First-principles data

| Formula | Symmetry | Case | Method | Remark | Result |
|---|---|---|---|---|---|
| Cd4PbS4Se | R3m | - | GGA-PBEsol | without LO-TO splitting | maximum zone-center phonon frequency (no LO-TO splitting) 278 cm⁻¹ |
| V2WSiC4 | P3m1 | - | PET-OMAD-S (machine-learned potential) | - | E_f 0.18 eV per atom |
| Zn4NaAs3 | R-3m | - | HSE | doubtful: it includes the strain energy of another functional's geometry | E_f -0.36 eV per atom |
| ZnGaAlSeTe3 | P1 | - | GGA-PBEsol | - | transverse acoustic velocity v_T in polycrystalline form 2.031 km s⁻¹; Θ_D (elastic) 220.4 K |
| SnB2ZrS3O3 | P1 | - | MACE-MPA-0 (machine-learned potential) | - | volume 16.9 Å³ per atom |
| AlGa3BAs5 | R3m | at the lattice parameters of Ga3AlBP5 | r²SCAN | - | calculated lowest direct bandgap 0.536 eV |
| VZn2Ga | P4/mmm | - | GGA-PBEsol | - | bulk modulus B 137 GPa |
| GaB4As3PSb | P1 | - | HSE | doubtful: it includes the strain energy of another functional's geometry | formation energy referenced to the I-4 phases of GaB4P4Sb and GaB4As4Sb 2.036 meV/atom |